Q: What does PET-OMat-S (machine-learned potential) give for CuAl3 in C2/m?
A: The formation energy per atom is -0.05 eV atom⁻¹.